Computed values

formula; system; theory; remark; result
amorphous Si2N2O; reaction Si-O + H2 → Si-H + H-O of one molecule with one Si-O bond, at one 1.65 Å bond picked as typical, with the attacked Si bonded to 1 O and 3 N, and the leaving O to 2 Si at an angle of 115° to the bond; r2SCAN+rVV10; "this method missed its lab check on reaction energies; a learned potential made the glass; other bonds change too"; "free energy of reaction (each gas at 1 bar, 25 °C) 2.76 eV; free energy of reaction (each gas at 1 bar, 400 °C) 3.26 eV; free energy of reaction (each gas at 1 bar, 900 °C) 3.93 eV"
SiN:H (amorphous, H content 20 at.%, model Si₄₄N₆₂H₂₆); reaction Si-N + H2 → Si-H + H-N of one molecule with one Si-N bond, attack on Si bonded to 4 N, cleaving one typical 1.71 Å bond to N that links 3 Si, at 111° and 131° to that bond; r2SCAN+rVV10; "this method missed its lab check on reaction energies; the glass is a bond-switching model; the attacked bond doesn't fully break"; "free energy of reaction (each gas at 1 bar, 25 °C) 2.39 eV; free energy of reaction (each gas at 1 bar, 400 °C) 2.90 eV; free energy of reaction (each gas at 1 bar, 900 °C) 3.60 eV"
7 at.% F-doped silica glass (SiOF) modeled as Si₃₆F₈O₆₈; reaction Si-F + HBr → Si-Br + HF of one molecule with one Si-F bond, one typical 1.57 Å Si–F bond, bonded neighbours: 1 F and 3 O for the target Si, 1 Si for the outgoing F; r2SCAN+rVV10; "this method missed its lab check on reaction energies; the glass is a bond-switching model"; "free energy of reaction (each gas at 1 bar, with the by-product removed to the gas, 25 °C) 0.86 eV; free energy of reaction (each gas at 1 bar, with the by-product removed to the gas, 400 °C) 0.87 eV; free energy of reaction (each gas at 1 bar, with the by-product removed to the gas, 900 °C) 0.89 eV"
OSG (SiCOH) with two methyl groups per three Si atoms (modeled as Si₂₇C₁₈O₄₅H₅₄); reaction Si-CH3 + HF → Si-F + CH4 of one molecule with one Si-CH3 bond, single typical site: bond length 1.84 Å, Si under attack with 3 O and 1 C neighbors, departing C with 3 H and 1 Si neighbors and angles to the bond of 110°, 111° and 111°; r2SCAN+rVV10; "this method missed its lab check on reaction energies; the glass is a bond-switching model"; "free energy of reaction (each gas at 1 bar, with the by-product removed to the gas, 25 °C) -1.45 eV; free energy of reaction (each gas at 1 bar, with the by-product removed to the gas, 400 °C) -1.41 eV; free energy of reaction (each gas at 1 bar, with the by-product removed to the gas, 900 °C) -1.32 eV"